First-principles data

Ca6Zn5Sn [Immm] was studied in PET-OMat-S (machine-learned potential), where its shear modulus (Hill average) equals 21.93 GPa, its Young's modulus (Hill average) equals 53.44 GPa, its Poisson's ratio (Hill average) equals 0.219, its longitudinal speed of sound in a polycrystal equals 4.058 km/s, its transverse speed of sound in a polycrystal equals 2.435 km/s and its elastic Debye temperature equals 271.9 K.

Within MS1, a neutral S interstitial in ordered Mg0.5Hg0.5S [R-3m] (28-atom simulation cell) is found to have a calculated widest gap near the Fermi level of 1.609 eV and a calculated gap between filled and empty levels of 1.609 eV.

Within PBEsol, Si substituting for P in BaYP2O8 [P-3m1] (1/6 substitution) is found to have a substitution energy of 1.96 eV.

The (001) face of Ca2MoN3 [P-1] (11.8 Å slab) was studied in HSE06, where its calculated smallest direct gap equals 2.341 eV.

Within r²SCAN, the (010) face of Sr2SnO2S2 [C2/m] (3.8 Å slab) is found to have a surface energy of 0.59 J/m².

Within WC, the (010) face of Be2Zn3SSe4 [Cm] (7.6 Å slab) (remark: doubtful: it includes the strain energy of another functional's geometry) is found to have a surface energy of 0.54 J/m².

A neutral missing Ag atom in AgCu7 [P2/m] (32-atom simulation cell) was studied in r²SCAN, where its density of states within about 0.4 eV of the Fermi level equals 0.283 states/eV per atom.

Mn5Fe2 [C2/c] was studied in r²SCAN, where its density of states within about 0.4 eV of the Fermi level equals 1.176 states/eV per atom.

Nb substituting for Ti in TiMoMn4 [F-43m] (1/4 substitution) was studied in r²SCAN, where its lattice constant a equals 6.661 Å, its mean distance from the doped site to its 16 nearest neighbours equals 2.805 Å and its change in volume per atom equals 0.611 %.

Se substituting for P (site 1 of 5) in Al3B5P5As3 [P3m1] (1/15 substitution) was studied in LDA (remark: doubtful: it includes the strain energy of another functional's geometry), where its substitution energy equals 1.32 eV.

Within HSE06, the (001) surface of KCuS [Pnma] (12.4 Å film) is found to have a calculated band gap of 2.34 eV.

The (100) surface of SrLaCo [Cmcm] (3.9 Å film) was studied in HSE06 (remark: doubtful: it includes the strain energy of another functional's geometry), where its surface energy equals 0.57 J/m².

Within optB88-vdW, neutral antisite Mg on the Ca sublattice in CaMgAu2 [P4/mmm] (32-atom supercell, referenced to the pure elements) (remark: doubtful: it includes the strain energy of another functional's geometry) is found to have a formation energy of 0.63 eV.

Within MS1, a (0001) film of Rh2Pd3 (about 11 Å thick ({111} on the underlying cubic axes)) is found to have a density of states within about 0.2 eV of the Fermi level of 2.081 states/eV per atom.

A neutral missing As atom in Zr5Si2As [Fmmm] (32-atom supercell, referenced to the pure elements) was studied in PET-OMat-S (machine-learned potential), where its formation energy equals 4.74 eV.

Ni4Cu [I4/mmm] was studied in PBEsol, where its volume equals 10.5 Å³ per atom.

The (010) surface of Cs2Li3I5 [C2/m] (9.3 Å film) was studied in HSE03+SOC, where its calculated band gap equals 4.32 eV.

The (100) face of AuAg2SiSe4 [I-42m] (8.7 Å slab) was studied in PBEsol, where its density of states within about 0.2 eV of the Fermi level equals 0.413 states/eV per atom.

Within HSE06, Cd substituting for Ta in Ta2Co [I4/mcm] (1 in 16) is found to have a substitution energy of 1.58 eV.

The (11-20) face of KTe [P6_3/mmc] (13.9 Å slab) was studied in r²SCAN, where its ionization energy equals 3.97 eV.

The (101) surface of Mg4NiCu [P4/mcc] (6.0 Å film) was studied in HSE06, where its work function equals 3.72 eV.

ScRhGaAl4 [P4/mmm] was studied in AM05, where its density of states within about 0.4 eV of the Fermi level equals 0.293 states/eV per atom.

The (10-10) face of HfAuAl [P-62m] (5.8 Å slab) was studied in r²SCAN, where its work function equals 3.90 eV.

Within PBEsol, the (11-20) surface of InAlSb2 [R3m] (9.0 Å film) is found to have a calculated smallest direct gap of 1.009 eV.

Within PBEsol+D3(BJ), the (100) face of wurtzite-derived Mg2SbN3 (15.4 Å slab) is found to have an electron affinity of 3.37 eV.

Neutral antisite Ti on the Mo sublattice in Ti2MoAu [P4/mmm] (32-atom supercell, referenced to the pure elements) was studied in PET-OMat-S (machine-learned potential), where its formation energy equals 0.42 eV.

Within optB88-vdW, neutral C in an interstitial position in LaRh3Ga2 [P6/mmm] (36-atom simulation cell) is found to have a density of states within about 0.4 eV of the Fermi level of 0.452 states/eV per atom.

Within rMS-RPBEl, MnCo4In [F-43m] is found to have a density of states within about 0.4 eV of the Fermi level of 0.918 states/eV per atom, a spin polarisation near the Fermi level of -55.74 % and a largest spin moment on one atom of 3.725 μB.

Within optB86b-vdW, a film with its surfaces parallel to the (110) planes of TiRuRhZn (approx. thickness 8 Å, Pd instead of the outermost Rh) (remark: doubtful) is found to have a density of states within about 0.2 eV of the Fermi level of 0.590 states/eV per atom.

Mg substituting for Si in orthorhombic SiSe2 [Ibam] (1 in 12) was studied in HSE06+D3(BJ), where its calculated widest gap near the Fermi level equals 2.116 eV, its calculated gap between filled and empty levels equals 0.148 eV, its net spin moment of the cell equals 2 μB and its largest spin moment on one atom equals 0.202 μB. As measured, undoped SiSe2 (phase not stated) has a band gap of 2.4 eV.

Ru4CoNi2 [Fmm2] was studied in BEEF-vdW, where its calculated band gap equals 0.00 eV.

Within r²SCAN, Lu substituting for Y (next to 8 Mg and 6 Y) in SrMg5Y4 [P4/mmm] (1/16 substitution) is found to have a density of states within about 0.4 eV of the Fermi level of 0.931 states/eV per atom.